Calculated properties

A neutral missing arsenic atom (V$_{\mathrm{As}}$) (4-fold site) in trigonal AlB$_{3}$P$_{2}$As$_{2}$ (P3m1) (32-atom host supercell) was studied in TASK, where its density of states within about 0.4 eV of the Fermi level equals 0.140 states/eV per atom.
Within r²SCAN, a zinc-for-copper substitution (Zn$_{\mathrm{Cu}}$) in A-site-ordered perovskite V$_{4}$Cu$_{3}$NaO$_{12}$ (site fraction 1/6) is found to have a density of states within about 0.4 eV of the Fermi level of 0.336 states/eV per atom.
Within LDA, monoclinic Ni$_{6}$Pt$_{2}$Ge$_{3}$Si$_{5}$ (Pm) is found to have a density of states within about 0.4 eV of the Fermi level of 0.322 states/eV per atom.
Within r²SCAN, a tetragonal CoNb$_{8}$(100) slab (I4/mmm) (19.2-Å-thick slab) is found to have a density of states within about 0.2 eV of the Fermi level of 1.025 states/eV per atom.
A cobalt-for-copper substitution (Co$_{\mathrm{Cu}}$) in hexagonal Bi$_{3}$CuLa$_{5}$ (P6$_{3}$/mcm) (site fraction 1/4) was studied in r²SCAN, where its lattice constant a equals 9.818 Å, its lattice constant c equals 6.804 Å, its mean distance from the doped site to its 8 nearest neighbours equals 3.080 Å and its change in volume per atom equals 0.361 %.
A scandium-for-yttrium substitution (Sc$_{\mathrm{Y}}$) in orthorhombic Ga$_{4}$CuPt$_{3}$Y$_{2}$ (C222) (site fraction 1/6) was studied in r²SCAN, where its substitution energy equals 0.78 eV.
Within LDA, tetragonal Ag$_{3}$NiHf$_{2}$ (P4mm) is found to have a net magnetic moment of 0.00 μB/atom.
A neutral O vacancy (6-fold site) in Na2TlFeO4 (P2/m) (32-atom cell) was studied in LDA, where its net spin moment of the cell equals 0.000 μB and its largest spin moment on one atom equals 3.765 μB.
orthorhombic Co$_{2}$ZrY$_{2}$ (Immm) was studied in PBEsol (remark: without LO-TO splitting), where its highest zone-center phonon frequency equals 228 cm-1.
Within SevenNet-0 (machine-learned potential), Cs2KLi3Se3O12 (Imm2) is found to have a formation energy of -1.44 eV/atom.
Within r2SCAN+SOC, a molybdenum-for-tantalum substitution (Mo$_{\mathrm{Ta}}$) (site 3 of 3) in rhombohedral NbTa$_{3}$VC$_{5}$ (R3m) (16.7% Mo doping) is found to have a density of states within about 0.4 eV of the Fermi level of 0.396 states/eV per atom.
A neutral missing tellurium atom (V$_{\mathrm{Te}}$) in a sheet of ordered SnS$_{1.5}$Te$_{0.5}$ (36-atom host supercell) was studied in HSE06 (remark: doubtful), where its work function equals 4.91 eV.
Within MACE-MPA-0 (machine-learned potential), BaYPt2P2 (P-3m1) is found to have a formation energy of -1.20 eV/atom.
Within mBEEF, a neutral C interstitial in MgLaSn (P4/nmm) (24-atom cell) is found to have a density of states within about 0.4 eV of the Fermi level of 0.578 states/eV per atom.
A (10-10) film of MgScCu2 (about 11 Å thick (on the ordered crystal's own axes)) was studied in PBEsol, where its density of states within about 0.2 eV of the Fermi level equals 0.754 states/eV per atom.
Within r²SCAN, a bromine-for-tellurium substitution (Br$_{\mathrm{Te}}$) (site 3 of 3) in triclinic Sc$_{5}$GeTe$_{5}$ (P-1) (site fraction 1/15) is found to have a lattice constant a of 5.791 Å, a lattice constant b of 7.099 Å, a lattice constant c of 8.182 Å, a mean distance from the doped site to its 5 nearest neighbours of 3.015 Å and a change in volume per atom of -0.506 %.